Simulation summary

Calculations on CsTaOBr3Cl in P1 with PBEsol yield a shear modulus (Hill average) of 9.00 GPa, a Young's modulus (Hill average) of 21.79 GPa, a highest zone-centre vibration of the computed cell of 552.6 cm⁻¹, an energy of mixing from CsTaOCl4 and CsTaOBr4 in the C2 structure of -1.629 meV/atom, a Poisson's ratio (Hill average) of 0.211 and a longitudinal speed of sound in a polycrystal of 2.215 km/s.
With MACE-MPA-0 (machine-learned potential), we obtain for CaIrRhO6 in P312 a shear modulus (Hill average) of 36.17 GPa, a Young's modulus (Hill average) of 96.03 GPa, an elastic constant C11 of 179.7 GPa, an elastic constant C12 of 89.85 GPa, an elastic constant C13 of 64.27 GPa and an elastic constant C33 of 96.34 GPa.
Calculations on AlGeO<sub>3</sub> in P-31m with PET-MAD-S 1.6 (machine-learned potential) yield a shear modulus (Hill average) of 70.51 GPa, a Young's modulus (Hill average) of 180.0 GPa, an elastic constant C11 of 314.4 GPa, an elastic constant C12 of 85.34 GPa, an elastic constant C13 of 64.17 GPa and an elastic constant C33 of 191.9 GPa.
Calculations on Ag<sub>2</sub>Zn<sub>2</sub>AlGaSe<sub>6</sub> in P1 with PBEsol yield a shear modulus (Hill average) of 21.59 GPa, a Young's modulus (Hill average) of 57.99 GPa, a Poisson's ratio (Hill average) of 0.343, a longitudinal speed of sound in a polycrystal of 4.101 km/s and a transverse speed of sound in a polycrystal of 2.003 km/s.
Calculations on K<sub>2</sub>NaInBr<sub>4</sub> in P2/m with PBEsol yield a shear modulus (Hill average) of 7.99 GPa, a Young's modulus (Hill average) of 20.87 GPa, a Poisson's ratio (Hill average) of 0.306, a longitudinal speed of sound in a polycrystal of 2.913 km/s and a transverse speed of sound in a polycrystal of 1.539 km/s.
With PET-MAD-S 1.6 (machine-learned potential), we obtain for ZrRuTe in F-43m a shear modulus (Hill average) of 51.18 GPa, a Young's modulus (Hill average) of 137.0 GPa, an elastic constant C11 of 225.2 GPa, an elastic constant C12 of 99.72 GPa, an elastic constant C44 of 44.65 GPa and a Poisson's ratio (Hill average) of 0.339.
With MACE-MPA-0 (machine-learned potential), we obtain for K3SeO4H in P-43m a shear modulus (Hill average) of 11.78 GPa, a Young's modulus (Hill average) of 29.05 GPa, an elastic constant C11 of 34.39 GPa, an elastic constant C12 of 10.04 GPa, an elastic constant C44 of 11.52 GPa and a Poisson's ratio (Hill average) of 0.233.
With PET-OMAD-S (machine-learned potential), we obtain for Ba<sub>2</sub>NI in R-3m a shear modulus (Hill average) of 19.52 GPa, a Young's modulus (Hill average) of 49.77 GPa, an elastic constant C11 of 58.41 GPa, an elastic constant C12 of 24.68 GPa, an elastic constant C13 of 24.34 GPa and an elastic constant C33 of 69.16 GPa.
With SevenNet-l3i5 (machine-learned potential), we obtain for Pb<sub>5</sub>SnS<sub>4</sub>Se<sub>2</sub> in P-3m1 a shear modulus (Hill average) of 23.32 GPa, a Young's modulus (Hill average) of 60.62 GPa, an elastic constant C11 of 80.29 GPa, an elastic constant C12 of 31.15 GPa, an elastic constant C13 of 40.69 GPa and an elastic constant C33 of 69.19 GPa.
Calculations on PtSi<sub>3</sub>C<sub>3</sub>Sn in Pm with PET-OMAD-S (machine-learned potential) yield a shear modulus (Hill average) of 46.44 GPa, a Young's modulus (Hill average) of 126.8 GPa, a Poisson's ratio (Hill average) of 0.366, a longitudinal speed of sound in a polycrystal of 5.741 km/s, a transverse speed of sound in a polycrystal of 2.641 km/s and an elastic Debye temperature of 371.8 K.
Calculations on ScBi3Se4Te2 in Cm with MACE-MPA-0+D3(BJ) (machine-learned potential) yield a shear modulus (Hill average) of 16.56 GPa, a Young's modulus (Hill average) of 41.66 GPa and a Poisson's ratio (Hill average) of 0.258.
With PET-OMAD-S (machine-learned potential), we obtain for HgSbAs in P3m1 a shear modulus (Hill average) of 12.48 GPa, a Young's modulus (Hill average) of 33.57 GPa, an elastic constant C11 of 63.54 GPa, an elastic constant C12 of 27.08 GPa, an elastic constant C13 of 28.94 GPa and an elastic constant C33 of 38.65 GPa.
With PBEsol, we obtain for Ba<sub>4</sub>AsP<sub>11</sub> in P1 a shear modulus (Hill average) of 24.41 GPa, a Young's modulus (Hill average) of 61.46 GPa, a highest zone-centre vibration of the computed cell of 456.8 cm⁻¹, an energy of mixing from BaP3 and BaAs3 in the P21/c structure of 2.006 meV/atom, a Poisson's ratio (Hill average) of 0.259 and a longitudinal speed of sound in a polycrystal of 4.283 km/s.
Calculations on Y3ScS6 in Cm with PET-OMAD-S+D3(BJ) (machine-learned potential) yield a shear modulus (Hill average) of 23.92 GPa, a Young's modulus (Hill average) of 61.34 GPa, a highest zone-centre vibration of the computed cell of 335.0 cm⁻¹, an energy of mixing from Sc2S3 and Y2S3 in the P-3m1 structure of 11.51 meV/atom and a Poisson's ratio (Hill average) of 0.282.
With PBEsol, we obtain for CuNb<sub>2</sub>O<sub>6</sub> (copper(II) niobate) in P-1 (remark: not the ground state) a shear modulus (Hill average) of 50.02 GPa, a Young's modulus (Hill average) of 129.6 GPa, a highest zone-centre vibration of the computed cell of 845.3 cm⁻¹, a largest spin moment on one atom of 0.606 μB, a Poisson's ratio (Hill average) of 0.296 and a longitudinal speed of sound in a polycrystal of 5.782 km/s.
With PET-OMAD-S (machine-learned potential), we obtain for Mg<sub>2</sub>CuGaS<sub>4</sub> in I-42m a shear modulus (Hill average) of 24.07 GPa, a Young's modulus (Hill average) of 64.56 GPa, an elastic constant C11 of 86.21 GPa, an elastic constant C12 of 58.13 GPa, an elastic constant C13 of 57.80 GPa and an elastic constant C33 of 90.93 GPa.
With MACE-MPA-0 (machine-learned potential), we obtain for Ag<sub>2</sub>Fe<sub>2</sub>SeTe<sub>3</sub> in C2 (remark: not the ground state) a shear modulus (Hill average) of 10.99 GPa, a Young's modulus (Hill average) of 30.26 GPa, a Poisson's ratio (Hill average) of 0.377, a longitudinal speed of sound in a polycrystal of 3.106 km/s, a transverse speed of sound in a polycrystal of 1.381 km/s and an elastic Debye temperature of 152.0 K.
With PET-OMAD-S (machine-learned potential), we obtain for KLiMgSe2 in I-4m2 a shear modulus (Hill average) of 10.25 GPa, a Young's modulus (Hill average) of 26.76 GPa, an elastic constant C11 of 57.23 GPa, an elastic constant C12 of 7.16 GPa, an elastic constant C13 of 9.97 GPa and an elastic constant C33 of 39.50 GPa.
With GFN1-xTB (tight binding), we obtain for Ga<sub>4</sub>BAs<sub>5</sub> in R3m a shear modulus (Hill average) of 31.73 GPa, a Young's modulus (Hill average) of 82.37 GPa, an elastic constant C11 of 109.3 GPa, an elastic constant C12 of 51.47 GPa, an elastic constant C13 of 38.24 GPa and an elastic constant C33 of 137.7 GPa.
With SevenNet-l3i5 (machine-learned potential), we obtain for Ta<sub>2</sub>AgAl in I4/mmm a shear modulus (Hill average) of 39.90 GPa, a Young's modulus (Hill average) of 111.3 GPa, an elastic constant C11 of 202.5 GPa, an elastic constant C12 of 179.2 GPa, an elastic constant C13 of 148.5 GPa and an elastic constant C33 of 235.0 GPa.
With PBEsol, we obtain for RbScMnCl<sub>6</sub> in P312 a shear modulus (Hill average) of 7.25 GPa, a Young's modulus (Hill average) of 19.12 GPa, an elastic constant C11 of 36.18 GPa, an elastic constant C12 of 16.35 GPa, an elastic constant C13 of 12.08 GPa and an elastic constant C33 of 17.60 GPa.
With PET-OMat-S (machine-learned potential), we obtain for Zn2Ga2Sn2BiSb5 in C2 a shear modulus (Hill average) of 20.36 GPa, a Young's modulus (Hill average) of 52.18 GPa, a highest zone-centre vibration of the computed cell of 195.1 cm⁻¹, an energy of mixing from ZnGaSnSb3 and ZnGaSnBi3 in the Imm2 structure of -1.858 meV/atom, a Poisson's ratio (Hill average) of 0.282 and a longitudinal speed of sound in a polycrystal of 3.446 km/s.
With PET-MAD-S 1.6+D3(BJ) (machine-learned potential), we obtain for ScSbO4 in P21/c a shear modulus (Hill average) of 100.3 GPa, a Young's modulus (Hill average) of 256.1 GPa, a Poisson's ratio (Hill average) of 0.277, a longitudinal speed of sound in a polycrystal of 7.727 km/s, a transverse speed of sound in a polycrystal of 4.293 km/s and an elastic Debye temperature of 626.5 K.
With PET-OMat-S (machine-learned potential), we obtain for CoPt<sub>3</sub> in I4/mmm a shear modulus (Hill average) of 74.02 GPa, a Young's modulus (Hill average) of 199.0 GPa, an elastic constant C11 of 277.0 GPa, an elastic constant C12 of 184.6 GPa, an elastic constant C13 of 177.1 GPa and an elastic constant C33 of 284.0 GPa.